Simulation summary

As measured, PbSe (Fm-3m) has a zone-centre TO phonon of 44 cm⁻¹ (NaCl type, 77 K). According to DFT-PBEsol, rock-salt PbSe [Fm-3m] (remark: without LO-TO splitting) has a highest-frequency Γ mode without LO–TO splitting of 51 cm⁻¹.